First-principles data

HSE06+SOC run on Ba2MgSbAs in Cmc2_1, free holes finished: absolute Seebeck coefficient S(T = 900 K) at doping level N = 1e+18 cm⁻³ = 624 uV/K, absolute Seebeck coefficient S(T = 900 K) at doping level N = 1e+19 cm⁻³ = 428 uV/K, absolute Seebeck coefficient S(T = 900 K) at doping level N = 1e+20 cm⁻³ = 239 uV/K, absolute Seebeck coefficient S(T = 900 K) at doping level N = 1e+21 cm⁻³ = 86 uV/K
r2SCAN+SOC run on AgNb(PO4)2 in C2/m, n-type conduction finished: absolute Seebeck coefficient S(T = 900 K) at doping level N = 1e+18 cm⁻³ = -763 uV/K, absolute Seebeck coefficient S(T = 900 K) at doping level N = 1e+19 cm⁻³ = -565 uV/K, absolute Seebeck coefficient S(T = 900 K) at doping level N = 1e+20 cm⁻³ = -368 uV/K, absolute Seebeck coefficient S(T = 900 K) at doping level N = 1e+21 cm⁻³ = -176 uV/K
r2SCAN+SOC run on Sc3OsC4 in C2/m, free holes (remark: The undoped crystal's own electrons and holes change the coefficient by 10 μV/K or more up to 10²¹ per cm³ at 300 K, up to 10²¹ at 600 K and up to 10²¹ at 900 K, and the second set's often at heavier doping and lower temperature too. Those values hang on the overlap, and on giving electrons and holes the same relaxation time. r2SCAN can close a real gap. HSE06 gives these bands no gap) finished: absolute Seebeck coefficient S(T = 900 K) at doping level N = 1e+18 cm⁻³ = 24 uV/K, absolute Seebeck coefficient S(T = 900 K) at doping level N = 1e+19 cm⁻³ = 24 uV/K, absolute Seebeck coefficient S(T = 900 K) at doping level N = 1e+20 cm⁻³ = 24 uV/K, absolute Seebeck coefficient S(T = 900 K) at doping level N = 1e+21 cm⁻³ = 20 uV/K
HSE06+SOC run on AgCuGa2Te2Se2 in C2, free holes finished: absolute Seebeck coefficient S(T = 900 K) at doping level N = 1e+18 cm⁻³ = 632 uV/K, absolute Seebeck coefficient S(T = 900 K) at doping level N = 1e+19 cm⁻³ = 440 uV/K, absolute Seebeck coefficient S(T = 900 K) at doping level N = 1e+20 cm⁻³ = 258 uV/K, absolute Seebeck coefficient S(T = 900 K) at doping level N = 1e+21 cm⁻³ = 124 uV/K
HSE06+SOC run on anti-Ruddlesden–Popper Ca4As2O in I4/mmm, electrons finished: absolute Seebeck coefficient S(T = 900 K) at doping level N = 1e+18 cm⁻³ = -510 uV/K, absolute Seebeck coefficient S(T = 900 K) at doping level N = 1e+19 cm⁻³ = -315 uV/K, absolute Seebeck coefficient S(T = 900 K) at doping level N = 1e+20 cm⁻³ = -142 uV/K
r2SCAN+SOC run on MgZn7Se8 in F-43m, n-type conduction finished: absolute Seebeck coefficient S(T = 900 K) at doping level N = 1e+18 cm⁻³ = -386 uV/K, absolute Seebeck coefficient S(T = 900 K) at doping level N = 1e+19 cm⁻³ = -199 uV/K, absolute Seebeck coefficient S(T = 900 K) at doping level N = 1e+20 cm⁻³ = -68 uV/K
HSE06+SOC run on Sr2GeF8 in C2/m, electrons finished: absolute Seebeck coefficient S(T = 900 K) at doping level N = 1e+18 cm⁻³ = -583 uV/K, absolute Seebeck coefficient S(T = 900 K) at doping level N = 1e+19 cm⁻³ = -386 uV/K, absolute Seebeck coefficient S(T = 900 K) at doping level N = 1e+20 cm⁻³ = -197 uV/K, absolute Seebeck coefficient S(T = 900 K) at doping level N = 1e+21 cm⁻³ = -62 uV/K
HSE06+SOC run on La3AuSnS7 in P6_3, n-type conduction finished: absolute Seebeck coefficient S(T = 900 K) at doping level N = 1e+18 cm⁻³ = -693 uV/K, absolute Seebeck coefficient S(T = 900 K) at doping level N = 1e+19 cm⁻³ = -495 uV/K, absolute Seebeck coefficient S(T = 900 K) at doping level N = 1e+20 cm⁻³ = -299 uV/K, absolute Seebeck coefficient S(T = 900 K) at doping level N = 1e+21 cm⁻³ = -118 uV/K
r2SCAN+SOC run on 6R-CaSi2, n-type conduction (remark: The undoped crystal's own electrons and holes change the coefficient by 10 μV/K or more up to 10²¹ per cm³ at 300 K, up to 10²¹ at 600 K and up to 10²¹ at 900 K, and the second set's often at heavier doping and lower temperature too. Those values hang on the overlap, and on giving electrons and holes the same relaxation time. r2SCAN can close a real gap. HSE06 gives these bands no gap) finished: absolute Seebeck coefficient S(T = 900 K) at doping level N = 1e+18 cm⁻³ = -28 uV/K, absolute Seebeck coefficient S(T = 900 K) at doping level N = 1e+19 cm⁻³ = -28 uV/K, absolute Seebeck coefficient S(T = 900 K) at doping level N = 1e+20 cm⁻³ = -27 uV/K, absolute Seebeck coefficient S(T = 900 K) at doping level N = 1e+21 cm⁻³ = -24 uV/K
HSE06+SOC run on Zn2OS in I-42d, free holes finished: absolute Seebeck coefficient S(T = 900 K) at doping level N = 1e+18 cm⁻³ = 784 uV/K, absolute Seebeck coefficient S(T = 900 K) at doping level N = 1e+19 cm⁻³ = 586 uV/K, absolute Seebeck coefficient S(T = 900 K) at doping level N = 1e+20 cm⁻³ = 391 uV/K, absolute Seebeck coefficient S(T = 900 K) at doping level N = 1e+21 cm⁻³ = 215 uV/K
r2SCAN+SOC run on HoPO4 in I41/amd, holes finished: absolute Seebeck coefficient S(T = 900 K) at doping level N = 1e+18 cm⁻³ = 868 uV/K, absolute Seebeck coefficient S(T = 900 K) at doping level N = 1e+19 cm⁻³ = 670 uV/K, absolute Seebeck coefficient S(T = 900 K) at doping level N = 1e+20 cm⁻³ = 472 uV/K, absolute Seebeck coefficient S(T = 900 K) at doping level N = 1e+21 cm⁻³ = 280 uV/K
HSE06+SOC run on wurtzite BeTe, free holes finished: absolute Seebeck coefficient S(T = 900 K) at doping level N = 1e+18 cm⁻³ = 566 uV/K, absolute Seebeck coefficient S(T = 900 K) at doping level N = 1e+19 cm⁻³ = 370 uV/K, absolute Seebeck coefficient S(T = 900 K) at doping level N = 1e+20 cm⁻³ = 196 uV/K
r2SCAN+SOC run on SrHfSiO5 in C2/c, n-type conduction finished: absolute Seebeck coefficient S(T = 900 K) at doping level N = 1e+18 cm⁻³ = -646 uV/K, absolute Seebeck coefficient S(T = 900 K) at doping level N = 1e+19 cm⁻³ = -449 uV/K, absolute Seebeck coefficient S(T = 900 K) at doping level N = 1e+20 cm⁻³ = -260 uV/K, absolute Seebeck coefficient S(T = 900 K) at doping level N = 1e+21 cm⁻³ = -117 uV/K
HSE06+SOC run on InTeSe3 in P21/m, holes finished: absolute Seebeck coefficient S(T = 900 K) at doping level N = 1e+18 cm⁻³ = 13 uV/K, absolute Seebeck coefficient S(T = 900 K) at doping level N = 1e+19 cm⁻³ = 13 uV/K, absolute Seebeck coefficient S(T = 900 K) at doping level N = 1e+20 cm⁻³ = 17 uV/K, absolute Seebeck coefficient S(T = 900 K) at doping level N = 1e+21 cm⁻³ = 39 uV/K
HSE06+SOC run on SnO(SO4) in C2/c, holes (remark: The holes are so heavy that they may hop rather than move in bands, which the calculation assumes) finished: absolute Seebeck coefficient S(T = 900 K) at doping level N = 1e+18 cm⁻³ = 835 uV/K, absolute Seebeck coefficient S(T = 900 K) at doping level N = 1e+19 cm⁻³ = 636 uV/K, absolute Seebeck coefficient S(T = 900 K) at doping level N = 1e+20 cm⁻³ = 438 uV/K, absolute Seebeck coefficient S(T = 900 K) at doping level N = 1e+21 cm⁻³ = 237 uV/K
r2SCAN+SOC run on InTe-I, n-type conduction (remark: The undoped crystal's own electrons and holes change the coefficient by 10 μV/K or more up to 10¹⁹ per cm³ at 300 K, up to 10²⁰ at 600 K and up to 10²⁰ at 900 K, and the second set's often at heavier doping and lower temperature too. Those values hang on the overlap, and on giving electrons and holes the same relaxation time. r2SCAN can close a real gap. HSE06 gives these bands a gap of 0.15 eV) finished: absolute Seebeck coefficient S(T = 900 K) at doping level N = 1e+18 cm⁻³ = -72 uV/K, absolute Seebeck coefficient S(T = 900 K) at doping level N = 1e+19 cm⁻³ = -84 uV/K, absolute Seebeck coefficient S(T = 900 K) at doping level N = 1e+20 cm⁻³ = -147 uV/K, absolute Seebeck coefficient S(T = 900 K) at doping level N = 1e+21 cm⁻³ = -93 uV/K
r2SCAN+SOC run on KHgAs in P63/mmc, holes (remark: The undoped crystal's own electrons and holes change the coefficient by 10 μV/K or more up to 10²⁰ per cm³ at 300 K, up to 10²⁰ at 600 K and up to 10²⁰ at 900 K, and the second set's often at heavier doping and lower temperature too. Those values, of which some even have their sign reversed, hang on the gap, and on giving electrons and holes the same relaxation time. r2SCAN usually makes a gap too narrow. HSE06 gives these bands a gap of 0.18 eV) finished: absolute Seebeck coefficient S(T = 900 K) at doping level N = 1e+18 cm⁻³ = -74 uV/K, absolute Seebeck coefficient S(T = 900 K) at doping level N = 1e+19 cm⁻³ = -65 uV/K, absolute Seebeck coefficient S(T = 900 K) at doping level N = 1e+20 cm⁻³ = 39 uV/K, absolute Seebeck coefficient S(T = 900 K) at doping level N = 1e+21 cm⁻³ = 77 uV/K
HSE06+SOC run on WMo2S6 in P3m1, n-type conduction finished: absolute Seebeck coefficient S(T = 900 K) at doping level N = 1e+18 cm⁻³ = -718 uV/K, absolute Seebeck coefficient S(T = 900 K) at doping level N = 1e+19 cm⁻³ = -521 uV/K, absolute Seebeck coefficient S(T = 900 K) at doping level N = 1e+20 cm⁻³ = -325 uV/K, absolute Seebeck coefficient S(T = 900 K) at doping level N = 1e+21 cm⁻³ = -148 uV/K
r2SCAN+SOC run on SrAg2Si2 in I4/mmm, electrons (remark: The undoped crystal's own electrons and holes change the coefficient by 10 μV/K or more up to 10²¹ per cm³ at 300 K, up to 10²¹ at 600 K and up to 10²¹ at 900 K, and the second set's often at heavier doping and lower temperature too. Those values, of which some even have their sign reversed, hang on the overlap, and on giving electrons and holes the same relaxation time. r2SCAN can close a real gap) finished: absolute Seebeck coefficient S(T = 900 K) at doping level N = 1e+18 cm⁻³ = 1 uV/K, absolute Seebeck coefficient S(T = 900 K) at doping level N = 1e+19 cm⁻³ = 1 uV/K, absolute Seebeck coefficient S(T = 900 K) at doping level N = 1e+20 cm⁻³ = 1 uV/K, absolute Seebeck coefficient S(T = 900 K) at doping level N = 1e+21 cm⁻³ = 2 uV/K
r2SCAN+SOC run on SnTe2S6 in C2/m, free holes (remark: The undoped crystal's own electrons and holes change the coefficient by 10 μV/K or more up to 10¹⁸ per cm³ at 600 K and up to 10¹⁹ at 900 K, and the second set's often at heavier doping and lower temperature too. Those values hang on the gap, and on giving electrons and holes the same relaxation time. r2SCAN usually makes a gap too narrow. HSE06 gives these bands a gap of 1.13 eV) finished: absolute Seebeck coefficient S(T = 900 K) at doping level N = 1e+18 cm⁻³ = 10 uV/K, absolute Seebeck coefficient S(T = 900 K) at doping level N = 1e+19 cm⁻³ = 518 uV/K, absolute Seebeck coefficient S(T = 900 K) at doping level N = 1e+20 cm⁻³ = 371 uV/K, absolute Seebeck coefficient S(T = 900 K) at doping level N = 1e+21 cm⁻³ = 174 uV/K
HSE06+SOC run on Na2SrP4O12 in P4/nbm, free holes finished: absolute Seebeck coefficient S(T = 900 K) at doping level N = 1e+18 cm⁻³ = 754 uV/K, absolute Seebeck coefficient S(T = 900 K) at doping level N = 1e+19 cm⁻³ = 556 uV/K, absolute Seebeck coefficient S(T = 900 K) at doping level N = 1e+20 cm⁻³ = 359 uV/K, absolute Seebeck coefficient S(T = 900 K) at doping level N = 1e+21 cm⁻³ = 175 uV/K
hybrid DFT (HSE06) run on RbHoS2 in R-3m, n-type conduction finished: absolute Seebeck coefficient S(T = 900 K) at doping level N = 1e+18 cm⁻³ = -671 uV/K, absolute Seebeck coefficient S(T = 900 K) at doping level N = 1e+19 cm⁻³ = -473 uV/K, absolute Seebeck coefficient S(T = 900 K) at doping level N = 1e+20 cm⁻³ = -278 uV/K, absolute Seebeck coefficient S(T = 900 K) at doping level N = 1e+21 cm⁻³ = -112 uV/K
HSE06+SOC run on Ca3GaN3 in P6_3/m, n-type conduction finished: absolute Seebeck coefficient S(T = 900 K) at doping level N = 1e+18 cm⁻³ = -472 uV/K, absolute Seebeck coefficient S(T = 900 K) at doping level N = 1e+19 cm⁻³ = -278 uV/K, absolute Seebeck coefficient S(T = 900 K) at doping level N = 1e+20 cm⁻³ = -112 uV/K
r2SCAN+SOC run on YAgMgTe3 in P2_1/m, free holes (remark: The undoped crystal's own electrons and holes change the coefficient by 10 μV/K or more up to 10¹⁸ per cm³ at 600 K and up to 10¹⁹ at 900 K, and the second set's often at heavier doping and lower temperature too. Those values, of which some even have their sign reversed, hang on the gap, and on giving electrons and holes the same relaxation time. r2SCAN usually makes a gap too narrow. HSE06 gives these bands a gap of 0.89 eV) finished: absolute Seebeck coefficient S(T = 900 K) at doping level N = 1e+18 cm⁻³ = -75 uV/K, absolute Seebeck coefficient S(T = 900 K) at doping level N = 1e+19 cm⁻³ = 364 uV/K, absolute Seebeck coefficient S(T = 900 K) at doping level N = 1e+20 cm⁻³ = 246 uV/K, absolute Seebeck coefficient S(T = 900 K) at doping level N = 1e+21 cm⁻³ = 107 uV/K